Calculated properties

Calculations on orthorhombic SnV3C2Ge2 [Pmm2] with SOGGA yield a magnetic moment of 0.15 μB/atom.
Calculations on ilmenite-type MnNiO3 [R-3] (-2% biaxial strain in the (0001) plane) with vdW-DF-cx yield a magnetic moment of 0.20 μB/atom. In experiments on unstrained MnNiO3 (R-3), the saturation moment per atom is 0.088 μB (298 K, room temperature, not ground state).